First-principles data

Q: What does r2SCAN+rVV10 give for an unsupported 6-cation-layer Hf0.5Zr0.5O2 (100) slab cleaved from the monoclinic P21/c phase (layered Hf/Zr ordering, 2 adsorbed H2O per face, 27 Å² surface cell) (remark: not checked against measurements; sensitive to the arrangement of H)?
A: The size of the vacuum-level shift from one face to the other is 0.00 eV and the ionisation potential shift relative to the clean slab (measured from the bulk valence band maximum, averaged over the two faces) is -1.07 eV.